adsorbed SiH on Mo(321) by optB88-vdW//rev-vdW-DF2 (remark: the same calculation in rev-vdW-DF2 missed its lab check; some starts fell apart, so it may be short-lived) → formation energy (against SiH4(g) and H2(g)) -1.69 eV
cyclo[CCHCH(O)CHCH](ads) on Ru(10-11) by RPBE//rev-vdW-DF2 (remark: the same calculation in rev-vdW-DF2 missed its lab check) → formation energy (against H2O(g), CH4(g) and H2(g)) 6.70 eV
BHOC(CF3)(CHC(CF3)(O)) on the (211) surface of rhodium by optB88-vdW//rev-vdW-DF2 (remark: the same calculation in rev-vdW-DF2 missed its lab check; some starts fell apart, so it may be short-lived) → formation energy (against BH3(g), H2O(g), CH4(g), HF(g) and H2(g)) 5.44 eV
N_O defect in melt-quenched amorphous InGaZnO4 (quench rate: 270 K/ps), at an O site originally bonded to Zn at 1.87 Å, Zn at 1.98 Å, In at 2.08 Å, In at 2.22 Å, Fermi level at the conduction band minimum, against ½N2 and ½O2 by r2SCAN meta-GGA (remark: a learned potential made the glass; not checked against measurements, and a related check on crystals missed; one site in one model) → formation energy (charge -1) 4.27 eV